{"formula": "monoclinic ordered W0.5Mo0.5P1.5As0.5", "sg": "No. 8", "case": "point defect Se_As, 25% Se", "xc": "AM05", "near-Fermi-level density of states (DOS, window half-width ≈ 0.4 eV) [states/eV per atom]": 0.393}
{"formula": "monoclinic VNbS4", "sg": "No. 6", "xc": "PBE+D3(BJ)", "mean atomic volume [Å³/atom]": 17.5}
{"formula": "trigonal InGaAlP3", "sg": "No. 156", "case": "point defect Zn_Al (site 1 of 2), 1 in 6", "xc": "DFT (LDA)", "theoretical largest eigenvalue gap in the neighborhood of the Fermi level [eV]": 0.928, "theoretical gap between the highest occupied and lowest unoccupied levels [eV]": 0.000}
{"formula": "cubic ordered Ba0.75Sr0.25", "sg": "No. 225", "xc": "DFT-r2SCAN", "near-Fermi-level density of states (DOS, window half-width ≈ 0.4 eV) [states/eV per atom]": 1.457, "VRH shear modulus G [GPa]": 5.88, "Young's modulus (Voigt–Reuss–Hill average) [GPa]": 14.51, "enthalpy of mixing ΔH_mix with respect to pure Im-3m strontium and Im-3m barium [meV atom⁻¹]": 2.838, "νH": 0.233}